Simulation summary

1. α-cristobalite SiO2(101) with 4.9 single silanols per nm², Si atom (in C2H8NOSi; bonded to H, O and N, and to O of the surface) of the adsorbed product of the step O-SiH(NMe2)2* + H2O → O-SiH(NMe2)(OH)* + HNMe2 (earlier: SiH(NMe2)3 binds at O-H and loses NMe2 as HNMe2), coverage 0.61 per nm²: HSE06 ΔSCF on r2SCAN+rVV10 geometries (remark: its lab check passed, but had no case like this; the product may have lower forms) core-level Si 2p3/2 binding energy (from the vacuum level of the adsorbate-free surface, calibrated to one measured line) 107.62 eV, core-level Si 2p3/2 binding-energy shift (relative to the substrate's own line) -1.07 eV
2. low-density non-crystalline InGaZnO4 (mass density 5.24 g/cm³), In atom (bonded to 5 O at 2.08 to 2.22 Å), defect-free, melt-quenched sample 8: LAK on r2SCAN geometries (remark: such values missed their lab check, which had only other elements; a learned potential made the glass) quadrupole coupling C_Q of ¹¹⁵In 154 MHz